DFT results

At the r2SCAN+rVV10 level, Na₂ScCl₅ (sodium scandium chloride) (Cmcm) shows a quadrupole coupling size (Sc) of 24.3 MHz and a highest NQR line (Sc) of 5.20 MHz.
According to r²SCAN, the La-Fe-Ga compound La₁₂Fe₆Ga (Im-3) has a field gradient Vzz (La) of -10.2 ×10²¹ V/m², a field gradient's asymmetry (La) of 0.39, a quadrupole coupling size (La) of 50.8 MHz, a highest NQR line (La) of 10.7 MHz, a field gradient Vzz (Fe) of 3.22 ×10²¹ V/m² and a field gradient's asymmetry (Fe) of 0.68.
At the r²SCAN level, NdNi₂Sb₂ (neodymium nickel antimonide) (I4/mmm) shows a density of 8.37 g/cm³.
At the r2SCAN + SOC level, C4H2Ag2O4 (P21/c) shows a valence spin splitting of 0.00 meV, a valence spin splitting coefficient α of 0.00 eV Å, a conduction spin splitting of 0.00 meV and a conduction spin splitting coefficient α of 0.00 eV Å.
At the r2SCAN+U level, Cs2CuPuI6 (C2/m) shows a sizes of spin moments (with spin-orbit coupling, Pu) of 4.76 μB.
At the r²SCAN level, ZrGa (Cmcm) shows a bulk modulus of 122 GPa.
According to HSE06, RbCaVS₄ (rubidium calcium vanadium sulfide) (P2₁/m) has a calculated least direct gap of 2.39 eV and a calculated band gap with spin-orbit coupling of 2.33 eV.
According to r2SCAN+rVV10, C3H15Mo3N3S4 (P-1) has an energy above hull of 95 meV/atom, a cohesive energy of 4.06 eV/atom and a density of 2.80 g/cm³.
At the r2SCAN+rVV10 level, CdTl₂SiSe₄ (I-42m) shows a formation energy of -0.60 eV/atom.
According to r²SCAN, MnRhTiS4 (Cm) has a net magnetic moment of 0.57 μB/atom.
According to r2SCAN+U+rVV10, In₄CrCl₆ (indium chromium chloride) (P4/mnc) has a mean Bader charge (In) of 0.78 e, a mean Bader charge (Cr) of 1.39 e and a mean Bader charge (Cl) of -0.75 e.
At the r²SCAN level, Hf₄N₃S (P6₃/mmc) shows a formation energy of -1.76 eV/atom.